Computed values

RPBE//rev-vdW-DF2 predicts that Co(acac)2 adsorbed on Si-terminated CoSi2(111) precovered with 4.0 Si per nm² (1.49 nm² cell, acac: acetylacetonate) (remark: the same calculation in rev-vdW-DF2 missed its lab check on clean surfaces; it binds differently on the clean surface) has a ΔΔE_ads vs. clean surface (positive = weaker binding) of -0.60 eV.